First-principles data

PBEsol+DMFT gives Ag<sub>2</sub>Rh<sub>5</sub>Mn (space group I4/mmm) (on the lattice of MnRh5Cu2) a largest paramagnetic-state d-shell local moment at long times of 2.367 Bohr magnetons and a highest instantaneous on-site magnetic moment of the d electrons of 2.941 Bohr magnetons.
PBEsol+DMFT predicts that Cr<sub>3</sub>W<sub>3</sub>C<sub>2</sub>N<sub>4</sub> (space group P3m1) (on the lattice of Nb3Cr3C2N4) has a largest paramagnetic-state d-shell local moment at long times of 2.770 Bohr magnetons and a highest instantaneous on-site magnetic moment of the d electrons of 3.032 Bohr magnetons.
PBEsol+DMFT predicts that GaCoLuO<sub>4</sub> (space group Cm) (at 6 GPa) has a largest paramagnetic-state d-shell local moment at long times of 2.856 Bohr magnetons and a highest instantaneous on-site magnetic moment of the d electrons of 2.882 Bohr magnetons.
PBEsol+DMFT predicts that GaTi<sub>2</sub>N MAX phase (+2.25% uniaxial strain along [0001], other dimensions held) has a largest paramagnetic-state d-shell local moment at long times of 0.083 Bohr magnetons, a highest instantaneous on-site magnetic moment of the d electrons of 1.549 Bohr magnetons and a m*/m<sub>band</sub> of 1.173.
PBEsol+DMFT gives SnInPd<sub>3</sub>Ni<sub>3</sub> (space group Pm) (-1% biaxial strain in the (010) plane) a largest paramagnetic-state d-shell local moment at long times of 0.253 Bohr magnetons, a highest instantaneous on-site magnetic moment of the d electrons of 1.003 Bohr magnetons and a m*/m<sub>band</sub> of 1.799.
PBEsol+DMFT gives cubic GaMn<sub>3</sub> (space group Fm-3m) (at 6 GPa) a largest paramagnetic-state d-shell local moment at long times of 2.086 Bohr magnetons and a highest instantaneous on-site magnetic moment of the d electrons of 2.675 Bohr magnetons.
PBEsol+DMFT gives NiLa<sub>2</sub>O<sub>4</sub> (space group I4/mmm) (+4.5% uniaxial strain along [001]) (remark: not the ground state) a largest paramagnetic-state d-shell local moment at long times of 1.817 Bohr magnetons and a highest instantaneous on-site magnetic moment of the d electrons of 1.874 Bohr magnetons.
PBEsol+DMFT predicts that Zn<sub>3</sub>Pt<sub>12</sub>Cr (space group P4/mmm) (-1.5% biaxial strain in the (001) plane, other dimensions held) has a largest paramagnetic-state d-shell local moment at long times of 3.189 Bohr magnetons and a highest instantaneous on-site magnetic moment of the d electrons of 3.523 Bohr magnetons.
PBEsol+DMFT gives PdSi (space group F-43m) a largest paramagnetic-state d-shell local moment at long times of 0.015 Bohr magnetons, a highest instantaneous on-site magnetic moment of the d electrons of 0.775 Bohr magnetons and a m*/m<sub>band</sub> of 1.009.
PBEsol+DMFT predicts that Fe<sub>3</sub>CoMn<sub>2</sub> (space group Cmmm) has a largest paramagnetic-state d-shell local moment at long times of 0.710 Bohr magnetons, a highest instantaneous on-site magnetic moment of the d electrons of 2.164 Bohr magnetons and a m*/m<sub>band</sub> of 1.841.
PBEsol+DMFT predicts that Ti<sub>2</sub>Cl<sub>3</sub>Br<sub>3</sub> (space group Amm2) (-1.5% biaxial strain in the (010) plane) has a largest paramagnetic-state d-shell local moment at long times of 0.450 Bohr magnetons, a highest instantaneous on-site magnetic moment of the d electrons of 1.416 Bohr magnetons and a m*/m<sub>band</sub> of 1.503.
PBEsol+DMFT predicts that LaNi2Ga (space group P63/mmc) has a largest paramagnetic-state d-shell local moment at long times of 0.069 Bohr magnetons, a highest instantaneous on-site magnetic moment of the d electrons of 0.994 Bohr magnetons and a m*/m<sub>band</sub> of 1.199.